Q: What does HSE06 give for CrLi2O2 in Immm?
A: The theoretical energy band gap is 3.4 eV.

Q: What does HSE06 give for Al3Ba4F4O20P4Ti in P-1?
A: The theoretical energy band gap is 0.6 eV.

Q: What does HSE06 give for RbMnOsO6 in P312?
A: The theoretical energy band gap is 1.8 eV.

Task: estimate the r²SCAN result for InPd4Sr2Zn3 in P-4m2.
Answer: theoretical energy band gap 0.0 eV